Calculated properties

HSE06 on r2SCAN+rVV10 geometries run on layered hexagonal (held flat) Al0.67Sc0.33N with Lu on 8.33% of the cation sites, stress-free, one quasi-random Al28Sc16Lu4N48 cell (remark: not checked against measurements) finished: valence band offset relative to the wurtzite phase (anion-aligned) = 1.30 eV, shift of the conduction band minimum from its wurtzite-phase value, referenced to the anions = -0.75 eV
HSE06 on r2SCAN+rVV10 geometries run on Mg/Si co-doped zinc-blende AlN (8.33% Mg and 8.33% Si, as fractions of cation sites), stress-free, one quasi-random Al40Mg4Si4N48 cell (remark: not checked against measurements) finished: valence band offset relative to the wurtzite phase (anion-aligned) = 0.30 eV, shift of the conduction band minimum from its wurtzite-phase value, referenced to the anions = -1.02 eV
HSE06 on r2SCAN+rVV10 geometries run on erbium-doped zinc blende AlN, 4.17 at.% on the cation sublattice, stress-free, one quasi-random Al46Er2N48 cell (remark: not checked against measurements; 4f levels left out) finished: valence band offset relative to the wurtzite phase (anion-aligned) = -0.02 eV, shift of the conduction band minimum from its wurtzite-phase value, referenced to the anions = -1.05 eV
HSE06 on r2SCAN+rVV10 geometries run on zinc blende Al0.75Sc0.25N with B on 12.5% of the cation sites, stress-free, one quasi-random Al30Sc12B6N48 cell (remark: not checked against measurements) finished: valence band offset relative to the wurtzite phase (anion-aligned) = -0.29 eV, shift of the conduction band minimum from its wurtzite-phase value, referenced to the anions = -0.39 eV